| crystal | space group | system | method | remark | formation energy E_f [eV] |
|---|---|---|---|---|---|
| CuCoNiS4 | Imma | neutral Cu(Ni) defect, 28-atom cell, from the pure elements | r²SCAN+rVV10 | - | 1.35 |
| InAl3As3Sb | Amm2 | neutral V(Al) defect (next to 2 As and 2 Sb), 32-atom cell, from the pure elements | OFR2 | doubtful: it includes the strain energy of another functional's geometry | 3.19 |
| Pd4CuGaAs | P4/mmm | neutral Pd(Ga) defect, 28-atom cell, from the pure elements | r²SCAN | - | 1.24 |
| YIn7 | Fm-3m | neutral In-on-Y antisite, 32-atom cell, Y-rich | r²SCAN+D3(BJ) | doubtful: it includes the strain energy of another functional's geometry | 2.56 |
| hexagonal LaH3O3 | P6_3/m | neutral V(La) defect, 28-atom cell, from the pure elements | r²SCAN | - | 15.24 |
| MgZrPdAg | F-43m | neutral Mg(Zr) defect, 32-atom cell, from the pure elements | r²SCAN | - | 0.02 |
| V2Ni9Ge | P4/mmm | neutral Vac(V) defect, 48-atom cell, from the pure elements | MACE-MPA-0 (machine-learned potential) | - | 1.62 |
| Ru2NiAgAl6 | Amm2 | neutral V(Ru) defect (next to 1 Ag, 9 Al and 4 Ru), 30-atom cell, from the pure elements | r²SCAN | - | 2.12 |
| Sr3Cu2Zn2As4 | P-3m1 | neutral V(As) defect (4-fold site), 33-atom cell, from the pure elements | PET-MAD-S 1.6 (machine-learned potential) | - | 3.07 |
| Zn3S2Se | Pm | neutral S vacancy (site 1 of 4), 24-atom cell, from the pure elements | HSE06 | doubtful: it includes the strain energy of another functional's geometry | 3.97 |
| AgZn2GaO4 | I-42m | neutral V(Zn) defect, 32-atom cell, from the pure elements | HSE06 | doubtful: it includes the strain energy of another functional's geometry | 6.20 |
| Sc4GeSe3 | I4/mmm | neutral V(Se) defect (site 2 of 2), 32-atom cell, from the pure elements | PBEsol | - | 3.95 |